Ba3P2 (#62) was studied in r2SCAN+rVV10, where its net magnetization equals 0.00 μB/atom.
F5RhZn (#15) was studied in r²SCAN, where its ΔHf equals -2.07 eV/atom.
BaBiIO2 (#129) was studied in r2SCAN+rVV10, where its calculated energy gap equals 1.64 eV.
AlN: AlN with 2 C and 1 H added, structure 0beba0 was studied in our DFT code (PBEsol), where its energy change from the start equals 0.49 eV.
Ge in Si(001) at −4% strain under Sb at Δμ = −0.42 eV was studied in our DFT code (r2SCAN), where its surface free energy equals 0.844 J/m^2, its avg. surface stress equals -0.861 N/m, its distance to the nearest boundary in the phase diagram equals 0.52 eV and its ΔE_seg equals -0.0548 eV.
Ni3SrZn2 (10-10) (#191) was studied in RPBE, where its RPBE activation energy for NH3 dissociation from the gas phase equals 0.20 eV, its activation barrier Ea for NH3(ads) dissociation calculated with the RPBE functional equals 0.64 eV, its RPBE transition-state energy for NH3 dissociation equals 0.20 eV, its ΔE_ads of undissociated NH3 at the RPBE level equals -0.45 eV and its E_ads(dissociated NH3, adjacent fragments, RPBE) equals -1.15 eV.
WS2, doped with 10^18 cm⁻³ Ta, grown at 700 °C with anion share 0.1 was studied in VASP (PBEsol with hybrid band edges) (remark: in holes, at the solubility limit), where its log10 of the maximum achievable doping in cm⁻³ equals 19.70.
Within HSE06, RbInO (C2/m) is found to have a calculated direct gap Eg^dir of 1.75 eV.
Within VASP and PySCF (embedded CASSCF), a Cs2KScF6 host containing Cr³⁺ dopant ions and held at 8 GPa is found to have a ⁴A_2 → ²E transition energy of 2.443 eV, a position of the ⁴T_2g absorption band of 1.910 eV, an energy difference between the ⁴T_2 absorption and emission maxima of 0.298 eV and an emission energy of 1.613 eV.
Within r²SCAN, BRh3Zn (#221) is found to have a mass per unit volume of 9.73 g/cc, an energy above the lowest-energy combination of other phases of 161 meV per atom, a cohesion energy of 5.02 eV/atom and a N(EF) of 0.74 per eV per atom.
Within VASP (PBE, initial state), a surface composed of HS–Si–S–Si–OH dimers is found to have an O 1s CLS of -0.14 eV and a Si 2p XPS shift of the left-hand atom of 0.97 eV.
beryllium-doped BP with a dopant concentration of 10^17 cm⁻³, grown at 1100 °C and anion share 0.5 was studied in HSE (25% exact exchange, 33% in cubic BN) defect energies in mass action (remark: an upper limit), where its log10 of the compensating charge density in e/cm³ equals 12.
HKS (#87) was studied in r2SCAN+rVV10, where its net magnetization equals 0.00 μB/atom.
Within PBE, Mo2Ti (001) (#139) is found to have a surface energy of 2.50 J/m^2.
Within r²SCAN, GaNiSb (#166) is found to have a mass per unit volume of 7.09 g/cc, a cohesion energy of 3.53 eV/atom and a N(EF) of 0.382 per eV per atom.
Within r2SCAN+rVV10, PbPdTi (#216) is found to have a ΔHf of -0.38 eV/atom.